Calculated properties

1. amorphous In-Ga-O with In:Ga = 1:2, O atom (bonded to 2 In and 2 Ga; 2.72 Å from the defect) at interstitial H (charge -1; as H on metal; nearest metals Ga at 1.6 Å, Ga at 1.8 Å, Ga at 2.9 Å, Ga at 3.1 Å and In at 3.2 Å): HSE06 on r2SCAN geometries (remark: such values missed their lab check; a learned potential made the glass; usually not the lowest form at this charge; includes a lasting rearrangement of the glass) C_Q (e²qQ/h) of ¹⁷O 3.13 MHz
2. Br-doped 2H-MoS2 (P63/mmc, 6.25% of S sites substituted, 2.3×10²¹ cm⁻³), neutral dopants periodically arranged in the layered bulk, cell fixed to the undoped r2SCAN+rVV10 one, spin-orbit interaction omitted: TASK on r2SCAN+rVV10 geometries (remark: not checked against measurements; its carriers are neither clearly free nor bound) energy of the conduction valley at K relative to the valley between Γ and K (undoped host) -0.072 eV
3. third intermediate in the aqueous cleavage of the Si-O bond of Si(OSiH3)2(OH)-OH (a cluster model of SiO2) by F⁻ with NH4⁺, 3 further explicit waters, etchant at 1 mol/L, its parts already together, associative path; at this point: adduct: B3LYP-D4/C-PCM Si(central)–O(leaving) bond length 1.936 Å, silicon–fluorine distance in the new bond 1.709 Å, angle subtended at the central atom by the added group and the leaving group 178 degrees
4. (001) facet of monoclinic-phase HfO2, fluorinated to 7.6 bridging F per nm², Cl atom (bonded to Si, and to Hf of the surface) of intact adsorbed SiMe3Cl, surface concentration Γ = 0.95 nm⁻²: r2SCAN ΔSCF on r2SCAN+rVV10 geometries (remark: its lab check passed, but had no case like this; one of several forms of this termination; the surface is metastable, as it has a lower form; at best metastable, as a reacted form is lower) binding energy E_b of the chlorine 2p3/2 level with respect to the vacuum level of the surface without adsorbates (calibrated to one measured line) 205.64 eV
5. the reaction CH3NC(CH2)NCH2* → CH3NC(CH2)N* + CH2* on Al/Cu-terminated θ-CuAl2(101): r2SCAN+rVV10//rev-vdW-DF2 (remark: the same calculation in rev-vdW-DF2 missed its lab check) E_TS − E_IS, with the adsorbed reactant as initial state 1.24 eV
6. clean MgO(100) surface, ordered monolayer of the sulfonic acid C4H10O3S (R-SO3H → RSO3* + H*, R = butyl, H* on a surface anion), 3.79 × 10¹⁴ molecules/cm², 1 per cell: optB88-vdW on rev-vdW-DF2 geometries (remark: this kind of calculation missed its lab check; such changes were mostly too negative) coating-induced vacuum level shift without band bending 1.89 eV
7. bare Rh(111), band of the up-and-down vibration of H bonded to three Rh (mixed with the in-plane vibration of H bonded to three Rh; one mode per cell) at the reacting site after the step SiH2Cl* → SiH2* + Cl* (earlier: SiH2Cl2 dissociates at its bond to Cl), 1.0 nm² cell: rev-vdW-DF2 (remark: not checked against measurements; the product may have lower forms) infrared band strength per cell for out-of-plane polarisation 0.0 km/mol
8. SiC in F-43m, cleavage along the (100) plane, split across an interplanar gap of 1.09 Å, exposing silicon on one face and carbon on the opposite face: r2SCAN traction at a rigid opening displacement of 1.05 Å 65.7 GPa, traction at a rigid opening displacement of 1.4 Å 35.5 GPa, traction at a rigid opening displacement of 1.9 Å 9.43 GPa, traction at a rigid opening displacement of 2.6 Å 2.77 GPa, traction at a rigid opening displacement of 3.6 Å 0.56 GPa
9. diffusion of the pair of substitutional Sb and a vacancy on Si sites along the coincidence interface of C54 TiSi2(001) with Si-terminated 3C-SiC(111), 3:7 commensurate surface cells, twist angle 10.7°, in-plane strains of 1.6% and 1% in SiC, axes chosen so that a < b < c: PBEsol (remark: the same calculation in r2SCAN missed its lab check; an idealized interface) barrier height for diffusive migration along [110] 1.95 eV, activation energy for in-plane migration normal to [110] 1.95 eV, minimum migration barrier over directions, relative to the bulk value 0.94 eV, migration barrier in the easiest direction minus the bulk's, plus the segregation energy -1.09 eV
10. initially bare Al(111), then modified (added O: 3.6 per nm²), recoil ejection of O from the surface, kick along the outward normal to the O atom, which has 3 O-Al bonds to the surface and is outermost, 0.83 nm² cell at 0 K, one trajectory after a recoil of 9.299 eV: r2SCAN molecular dynamics change in potential energy ΔU at t = 68.94 fs 8.22 eV
11. solid Ni(hfac)2(MeCN)2, molecular crystal, space group Cmce, 2 formula units per primitive cell: r2SCAN+rVV10//rev-vdW-DF2 (remark: the same calculation in rev-vdW-DF2 missed its lab check on differences between like compounds) static-lattice sublimation energy 194.7 kJ mol⁻¹, sublimation enthalpy at 298 K from the static energy with a −2RT correction 189.8 kJ mol⁻¹
12. ordered Mg0.75Cd0.25Te in P-43m, Pd dopant on a Cd site, ordered alloy: r2SCAN+rVV10 palladium Bader net charge at a total defect charge of -1 -0.07 e, palladium Bader net charge at a total defect charge of -2 -0.30 e
13. gaseous Zn(OtBu)2, name: bis(tert-butoxo)zinc: binary-encounter-Bethe (BEB) theory on Hartree-Fock orbitals with an ωB97M-V threshold (remark: this method missed its lab check) maximum total electron-impact ionization cross section 26.2 Å²
14. H-terminated Si(100)-(2×1) (one H per dimer atom), etch step (*Si)2(*SiH)SiH + H(g) → (*Si)2SiH2 + *SiH (H• breaking the Si-Si dimer bond; doped with P; P in place of a subsurface Si, two bonds from the site), in-plane cell area of 1.18 nm²: rev-vdW-DF2//r2SCAN+rVV10 (remark: not checked against measurements; a state is metallic, and so sensitive to the k-mesh; for very heavy doping, and the dopant's effect is uncertain by about 0.1 eV) ΔE (separated reactants → product) -2.01 eV
15. amorphous multicomponent oxide with In, Ga and Zn cations in a mole ratio of 1:4:1, Ga atom (bonded to 4 O; 2.42 Å from the defect) at interstitial H (charge +1; as a hydroxyl; nearest metals Ga at 2.4 Å, Ga at 2.4 Å, Ga at 2.8 Å, Zn at 3.0 Å and Ga at 3.1 Å): HSE06 on r2SCAN geometries (remark: such values missed their lab check; a learned potential made the glass; the sign means little, as η is near 1) nuclear quadrupole coupling constant C_Q of ⁷¹Ga 17.1 MHz
16. perovskite CaTiO3 with 1 Bi_Ca and 1 Li_Ca substitutions in 8 formula units, lowest-energy configuration found, zero stress, space group Pm: r2SCAN+rVV10 (remark: not checked against measurements) avg. bond distance for Ti 1.945 Å, shortest Ti bond length 1.841 Å, ECoN(Ti) 5.7, largest Ti displacement magnitude u_max from ideal positions 0.18 Å, largest O displacement magnitude u_max from ideal positions 0.53 Å
17. amorphous multicomponent oxide with In, Ga and Zn cations in a mole ratio of 10:1:1, In atom (bonded to 6 O; 3.65 Å from the defect) at interstitial H (charge -1; as a hydroxyl; nearest metals In at 2.7 Å, In at 2.8 Å, Zn at 2.9 Å, In at 3.2 Å and In at 3.3 Å): LAK on r2SCAN geometries (remark: such values missed their lab check, which had only other elements; a learned potential made the glass; it may ionize in a larger cell; metals trap two of the electrons, and in HSE06 such forms are almost never as stable as charge +1) ¹¹⁵In C_Q 275 MHz
18. reaction of YCl3 with Si2Cl6 to form Y(SiCl3)Cl2 and SiCl4 in the gas phase: r2SCAN-D4//ωB97X-D3(BJ) (remark: not checked against measurements; the saddle lies below the separated products) 298 K activation enthalpy for the singlet channel measured from the separated-reactant asymptote 58.6 kJ mol⁻¹
19. SiO2 on the polar faces of GaN, O atom (bonded to 2 Si at 1.56 to 1.66 Å with an angle of 168°; 2.4 Å from the defect's centre; 3.2 Å into the amorphous SiO2 from the interface at the Ga face (0001) of GaN) at an O vacancy (charge +2; 2.5 Å into the amorphous SiO2 from the interface at the Ga face (0001) of GaN) in a stack: HSE06 ΔSCF (remark: atoms' shifts narrowly missed their lab check; one small model of the interface; a bond of the stack has broken; this charge may be bound only by the small cell) O 1s XPS peak shift toward higher binding energy from the average position inside the amorphous SiO2 before the defect is introduced 2.13 eV
20. amorphous multicomponent oxide with In, Ga and Zn cations in a mole ratio of 2:3:1, O atom (of a hydroxyl; neighbours Ga at 1.91 Å (which has 5 O), In at 2.37 Å (6 O); H at 0.974 Å; 0.97 Å from the defect) at interstitial H (charge +1; as a hydroxyl; nearest metals Ga at 2.3 Å, Ga at 2.6 Å, In at 2.6 Å, In at 3.0 Å and Ga at 3.0 Å): LAK ΔSCF on r2SCAN geometries (remark: a learned potential made the glass; without the cell's charged background, about 0.2 eV higher per unit of positive charge) O 1s BE shift vs. mean O BE of the defect-free film 1.29 eV
21. zinc-blende Si0.5Ge0.5 in F-43m, H in an interstitial position complexed with a C dopant on a Si site, an ordered alloy, charge 0, C3v symmetry, atom: the defect's C, with 1 H and 3 Ge as neighbours: r2SCAN Einstein frequency along the stiffest axis (all other atoms fixed) 869 cm^-1, single-atom vibrational frequency along the axis of intermediate stiffness with all other atoms frozen 569 cm^-1, Einstein wavenumber along the softest principal axis (all other atoms fixed) 569 cm^-1
22. AlN, Mg dopant on an Al site complexed with a B dopant on an Al site, charge 0, spin 1/2, about Cs symmetry, nucleus: Al with 4 N at 1.84 to 1.89 Å, 1.89 Å from the atom with the most spin, mean of 2 alike: PBEsol on HSE06 geometries ²⁷Al quadrupolar coupling constant 4.43 MHz, Voronoi atomic spin population ρ 0.001 electrons
23. second transition state in the aqueous cleavage of the Si-C bond of SiF3-CH2OH (a cluster model of a low-k film, as made or after a plasma) by HF2⁻, 3 further explicit waters, etchant at 1 mol/L, associative path; at this point: Si-F forms and H transfer: B3LYP-D4/C-PCM Si(central)–C(leaving) bond length 1.914 Å, imag. freq. (abs. value) 134 cm^-1, Si···F distance for the bond being formed 2.361 Å, ∠(forming bond, bond to LG) 83 degrees
24. diamond-cubic Ge in Fd-3m, Al on Ge's site next to Bi on Ge's site, at the measured lattice, charge 0, C3v symmetry, local vibrational mode: the 2nd highest of 2, mainly a stretch of Bi-Al: r2SCAN fraction of the mode's kinetic energy localized on the defect's Al atom 0.76, kinetic energy distribution (KED) fraction for one bismuth atom 2.67 Å from the defect's aluminum 0.05, maximum kinetic energy distribution (KED) fraction among the 3 germanium atoms 2.42 Å from the defect's aluminum 0.04, 2nd largest fractional contribution to the mode kinetic energy among the 3 Ge neighbours 2.42 Å away from the Al of the defect 0.04, kinetic energy fraction of the mode localised on the 3rd largest contributor of the 3 Ge neighbours at 2.42 Å from the defect Al 0.04, angle between ⟨111⟩ and the displacement of the defect Al atom 0 degrees